DFT results

Formula	Symmetry	Case	Functional	Remark	Result	measured
Na$_3$LuCl$_6$	R$\bar{3}$, no. 148	(11$\bar{2}$0) surface plane, t$_{film}$ = 14.0 Å	HSEsol	-	calculated energy gap 5.89 eV	-
half-Heusler HfRhAs	F$\bar{4}$3m, no. 216	V$_{Hf}^{×}$ center, pure-element reservoirs, 24-atom supercell	PET-OMat-S (machine-learned potential)	-	formation enthalpy 3.89 eV	-
RbAgO$_2$	C2/c, no. 15	(100) surface plane, t$_{film}$ = 16.3 Å	r²SCAN+D3(BJ)	-	conduction band minimum below the vacuum level 4.50 eV	-
PtTeSe4	C2/m	As substituting for Se (2-fold site), 1 in 24	rVV10	-	substitution energy 0.10 eV	-
Zr$_4$GaPN$_2$	P$\bar{6}$m2, no. 187	Ga$_{N}^{×}$ center, 32-atom supercell	r²SCAN	-	D(E) averaged from about 0.4 eV below to about 0.4 eV above E$_F$ 0.281 states/eV per atom	-
Au$_6$AgSn$_8$	R$\bar{3}$, no. 148	(11$\bar{2}$0) surface plane, t$_{film}$ = 8.1 Å	HISS	-	electron work function 4.44 eV	-
Pt$_5$CdSi	P4/mmm, no. 123	-	rev-vdW-DF2	-	D(E) averaged from about 0.4 eV below to about 0.4 eV above E$_F$ 0.647 states/eV per atom	-
Hf$_5$Zn	Cmmm, no. 65	(010) surface plane, t$_{film}$ = 6.5 Å	HSE	-	electron work function 3.57 eV	-
MgTaRh$_2$	P4/mmm, no. 123	-	GGA-PBEsol	-	Debye temperature from elastic wave velocities 304.4 K	-
ordered Sn$_{0.5}$Ge$_{0.5}$Se$_{0.5}$Te$_{0.5}$	R3m, no. 160	-	GGA-PBEsol	-	ΔH$_f$ -0.26 eV atom⁻¹	-
Zr2Ni4GaSb	P-3m1	neutral Ga vacancy, 32-atom cell, from the pure elements	r²SCAN	-	formation enthalpy 3.47 eV	-
Ta$_3$Fe$_7$CoSn	R3m, no. 160	-	r²SCAN	doubtful: it includes the strain energy of another functional's geometry	ΔH$_f$ -0.02 eV atom⁻¹	-
CoCu$_2$Al	C2/m, no. 12	(010) surface plane, t$_{film}$ = 4.0 Å	r²SCAN+rVV10	doubtful: it includes the strain energy of another functional's geometry	surface energy per unit area 2.23 J/m²	-
VSn	-	(10$\bar{1}$1) slab, thickness ~8 Å, In replacing the outermost Sn atoms	r²SCAN	doubtful	net magnetic moment μ 0.06 μ_B/atom	-
Y$_2$GaTe	R$\bar{3}$m, no. 166	Sc$_{Y}$ center, substituted fraction x = 1/14	HSE	-	D(E) averaged from about 0.4 eV below to about 0.4 eV above E$_F$ 0.323 states/eV per atom	-
CsCl-type NpAs	Pm-3m	-	DFT-LDA	-	D(E) averaged from about 0.4 eV below to about 0.4 eV above E$_F$ 2.639 states/eV per atom; spin polarization near the Fermi level 87.23 %; highest spin magnetic moment among all atomic sites 3.437 μB	NpAs (NaCl type, Fm-3m): ordered moment 2.5 μB (single crystal, for Np, field-induced ferromagnetic state at 50 kOe, neutron diffraction)
AuCu3-type UAl$_3$	-	V$_{Al}^{×}$ center, in the uranium-rich limit, using a cell of 32 atoms	DFT-LDA	doubtful: it includes the strain energy of another functional's geometry	formation enthalpy 2.38 eV	-
Ir$_3$Pt	I4/mmm, no. 139	Cu$_{Pt}$ center, substituted fraction x = 1/8	optB88-vdW	doubtful: it includes the strain energy of another functional's geometry	substitution energy 0.21 eV	-
InBiO4	Cmmm	Cl substituting for O (next to 2 Bi and 1 In), 1 in 16	mBJ	-	calculated largest energy gap near the Fermi level 1.792 eV; calculated energy gap between occupied and unoccupied states 0.000 eV	-
Co$_7$Ge$_2$Si$_2$	P$\bar{6}$m2, no. 187	Ge$_{i}^{×}$ center, 33-atom supercell	r²SCAN	-	largest atomic shift in the host crystal 2.226 Å	-
Ti$_4$CoZn$_3$	P4/mmm, no. 123	(110) surface plane, t$_{film}$ = 4.3 Å	HSEsol	-	net magnetic moment μ 0.50 μ_B/atom	-
NiCu$_2$Al	I$\bar{4}$m2, no. 119	(100) surface plane, t$_{film}$ = 5.4 Å	WC	-	calculated energy gap 0.00 eV	-
MgPt$_3$Ga$_3$	R$\bar{3}$, no. 148	(10$\bar{1}$1) surface plane, t$_{film}$ = 11.0 Å	r²SCAN+SOC	doubtful: it includes the strain energy of another functional's geometry	surface energy per unit area 1.33 J/m²	-
Ca$_2$Cu$_3$ZnGe$_4$	P$\bar{4}$m2, no. 115	Ge$_{Cu}^{×}$ center (5-fold site), pure-element reservoirs, 30-atom supercell	PET-MAD-S 1.6 (machine-learned potential)	-	formation enthalpy 0.76 eV	-